## wurtzite ZnO (P63mc), Pt on Zn's site, charge +1, spin 1/2, about Cs symmetry, nucleus: O with 3 Zn at 1.96 to 1.98 Å and 1 Pt at 2.21 Å, 2.21 Å from the atom with the most spin
r²SCAN on HSE06 geometries results
remark: in a test radical the isotropic part was over 25% off the all-electron value
isotropic ¹⁷O hyperfine coupling a: -121 MHz
axial ¹⁷O hyperfine coupling b (A∥ = a + 2b): -37.9 MHz

## cassiterite (SnO2), Mg on the Sn site, charge -1, spin 1/2, about Cs symmetry, nucleus: O with 2 Sn at 2.14 to 2.17 Å and 1 Mg at 2.20 Å, with the most spin
PBEsol on HSE06 geometries results
isotropic ¹⁷O hyperfine coupling a: -17.7 MHz
axial ¹⁷O hyperfine coupling b (A∥ = a + 2b): -69.5 MHz
quadrupole coupling eQVzz/h of ¹⁷O: -4.38 MHz
net spin on the atom (in its Voronoi cell): 0.488 electrons

## InGaZnO4 (P2/m), interstitial O, Ga and Zn ordered in rows, charge +1, spin 1/2, about Cs symmetry, nucleus: O with 1 O at 1.31 Å and 2 In at 2.27 Å, part of the defect, 1.31 Å from the atom with the most spin
DD-PBE0 on HSE06 geometries results
remark: the state is in doubt
isotropic ¹⁷O hyperfine coupling a: -33.6 MHz
axial ¹⁷O hyperfine coupling b (A∥ = a + 2b): -77.1 MHz
quadrupole coupling eQVzz/h of ¹⁷O: 16.0 MHz
net spin on the atom (in its Voronoi cell): 0.425 electrons

## m-ZrO2, Al on the Zr site, charge +1, spin 1, about C1 symmetry, nucleus: O with 1 Al at 1.98 Å and 3 Zr at 2.20 to 2.64 Å, 3.05 Å from the atom with the most spin
PBEsol on HSE06 geometries results
remark: a lower, rearranged state exists
isotropic ¹⁷O hyperfine coupling a: -4.37 MHz
axial ¹⁷O hyperfine coupling b (A∥ = a + 2b): -7.13 MHz
quadrupole coupling eQVzz/h of ¹⁷O: -1.44 MHz
net spin on the atom (in its Voronoi cell): 0.096 electrons

## monoclinic HfO2, B on the Hf site, charge 0, spin 1/2, about C1 symmetry, nucleus: O with 3 Hf at 2.08 to 2.19 Å and 1 O at 2.19 Å, 2.19 Å from the atom with the most spin
PBEsol on HSE06 geometries results
isotropic ¹⁷O hyperfine coupling a: -39.6 MHz
axial ¹⁷O hyperfine coupling b (A∥ = a + 2b): -48.5 MHz
quadrupole coupling eQVzz/h of ¹⁷O: -5.19 MHz
net spin on the atom (in its Voronoi cell): 0.314 electrons

## sapphire (Al2O3), C–vacancy defect pair (C_Al–V_Al), charge 0, spin 1, about C1 symmetry, nucleus: O with 4 Al at 1.86 to 2.04 Å, 6.26 Å from the atom with the most spin
HSE results
remark: the ground state is unsure
isotropic ¹⁷O hyperfine coupling a: -13.7 MHz
axial ¹⁷O hyperfine coupling b (A∥ = a + 2b): -11.1 MHz
quadrupole coupling eQVzz/h of ¹⁷O: 3.16 MHz
field-gradient asymmetry η: 0.59
net spin on the atom (in its Voronoi cell): 0.126 electrons
net s spin on the atom (in its PAW sphere): 0.004 electrons

## α-quartz SiO2 (P3221), S on O's site, charge +1, spin 1/2, about C1 symmetry, nucleus: O with 2 Si at 1.59 to 1.64 Å, 2.9 Å from the atom with the most spin
DD-PBE0 on HSE06 geometries results
isotropic ¹⁷O hyperfine coupling a: -2.51 MHz
axial ¹⁷O hyperfine coupling b (A∥ = a + 2b): -4.00 MHz
quadrupole coupling eQVzz/h of ¹⁷O: -5.43 MHz
net spin on the atom (in its Voronoi cell): 0.021 electrons

## ordered Hf0.5Zr0.5O2 (Pc), Ti on the Hf site, polar orthorhombic phase, Hf and Zr in alternate (001) planes, charge +1, spin 1/2, about C1 symmetry, nucleus: O with 2 Hf at 2.02 to 2.20 Å and 1 Zr at 2.15 Å, 5.08 Å from the atom with the most spin
DD-PBE0 on HSE06 geometries results
remark: a lower, rearranged state exists
isotropic ¹⁷O hyperfine coupling a: -2.46 MHz
axial ¹⁷O hyperfine coupling b (A∥ = a + 2b): -2.94 MHz
quadrupole coupling eQVzz/h of ¹⁷O: 1.70 MHz
net spin on the atom (in its Voronoi cell): 0.016 electrons

## tetragonal GeO2, O vacancy, charge +1, spin 1/2, about C2v symmetry, nucleus: O with 3 Ge at 1.85 to 1.95 Å, 3.35 Å from the atom with the most spin, mean of 4 alike
DD-PBE0 on HSE06 geometries results
remark: this charge is never the stable one
isotropic ¹⁷O hyperfine coupling a: -12.6 MHz
axial ¹⁷O hyperfine coupling b (A∥ = a + 2b): -2.31 MHz
quadrupole coupling eQVzz/h of ¹⁷O: 7.49 MHz
net spin on the atom (in its Voronoi cell): 0.019 electrons

## HfSiO4 (I41/amd), vacancy of O, charge -3, spin 1/2, about Cs symmetry, nucleus: O with 1 Si at 1.78 Å and 2 Hf at 2.05 to 2.17 Å, 3.79 Å from the atom with the most spin, mean of 2 alike
r²SCAN on HSE06 geometries results
remark: the state is in doubt; in a test radical the isotropic part was over 25% off the all-electron value
isotropic ¹⁷O hyperfine coupling a: -23.3 MHz
axial ¹⁷O hyperfine coupling b (A∥ = a + 2b): -1.73 MHz

## anatase TiO2, Fe on the Ti site, charge +2, spin 2, about Cs symmetry, nucleus: O with 1 Fe at 1.78 Å and 2 Ti at 2.03 to 2.06 Å, 1.78 Å from the atom with the most spin
r²SCAN on HSE06 geometries results
remark: a lower, rearranged state exists; in a test radical the isotropic part was over 25% off the all-electron value
isotropic ¹⁷O hyperfine coupling a: -3.80 MHz
axial ¹⁷O hyperfine coupling b (A∥ = a + 2b): 5.03 MHz

## zircon-type ZrSiO4, Si vacancy, charge -3, spin 1/2, about Cs symmetry, nucleus: O with 2 Zr at 1.91 to 1.98 Å, 2.62 Å from the atom with the most spin
DD-PBE0 on HSE06 geometries results
remark: this charge is never the stable one
isotropic ¹⁷O hyperfine coupling a: -6.86 MHz
axial ¹⁷O hyperfine coupling b (A∥ = a + 2b): -2.97 MHz
quadrupole coupling eQVzz/h of ¹⁷O: 1.94 MHz
net spin on the atom (in its Voronoi cell): 0.014 electrons

## cubic Y2O3 (Ia-3), O interstitial, charge -1, spin 1/2, about C1 symmetry, nucleus: O with 4 Y at 2.23 to 2.30 Å, 2.71 Å from the atom with the most spin
DD-PBE0 on HSE06 geometries results
remark: this charge is never the stable one
isotropic ¹⁷O hyperfine coupling a: -9.66 MHz
axial ¹⁷O hyperfine coupling b (A∥ = a + 2b): -7.46 MHz
quadrupole coupling eQVzz/h of ¹⁷O: -0.80 MHz
net spin on the atom (in its Voronoi cell): 0.041 electrons

## tetragonal TiSrO3, Cu on the Ti site, charge -2, spin 1/2, about C1 symmetry, nucleus: O with 1 Ti at 1.80 Å, 1 Cu at 2.07 Å and 4 Sr at 2.60 to 2.87 Å, 2.07 Å from the atom with the most spin
DD-PBE0 on HSE06 geometries results
remark: some of the distortion may be the host's own
isotropic ¹⁷O hyperfine coupling a: -22.1 MHz
axial ¹⁷O hyperfine coupling b (A∥ = a + 2b): -5.46 MHz
quadrupole coupling eQVzz/h of ¹⁷O: -0.86 MHz
net spin on the atom (in its Voronoi cell): 0.027 electrons

## bixbyite In2O3 (Ia-3), S on the O site, charge +3, spin 1/2, about C1 symmetry, nucleus: O with 4 In at 2.07 to 2.31 Å, 3.26 Å from the atom with the most spin
PBEsol on HSE06 geometries results
remark: this charge is never the stable one
isotropic ¹⁷O hyperfine coupling a: -3.01 MHz
axial ¹⁷O hyperfine coupling b (A∥ = a + 2b): -8.87 MHz
quadrupole coupling eQVzz/h of ¹⁷O: -1.86 MHz
net spin on the atom (in its Voronoi cell): 0.056 electrons

## Si2N2O (Cmc21), vacancy of O next to a vacancy of Si, charge -1, spin 1/2, about C1 symmetry, nucleus: O with 2 Si at 1.61 to 1.63 Å, 2.79 Å from the atom with the most spin
PBEsol on HSE06 geometries results
isotropic ¹⁷O hyperfine coupling a: 3.27 MHz
axial ¹⁷O hyperfine coupling b (A∥ = a + 2b): -0.19 MHz
quadrupole coupling eQVzz/h of ¹⁷O: -5.08 MHz
net spin on the atom (in its Voronoi cell): -0.001 electrons